DFT results

Formula; Space group; Case; Theory; min. optical phonon freq. at Γ (imag. as negative) [cm-1]; Average high-frequency dielectric constant; Directionally averaged long-wavelength refractive index; measured
anhydrite (CaSO₄); Cmcm, No. 63; (001) biaxial strain, ε = -0.8%; PBEsol; 59.19; 2.759; 1.661; unstrained CaSO4 (anhydrite, Cmcm): electronic permittivity 2.5 (polycrystal, optical frequencies), refractive index 1.575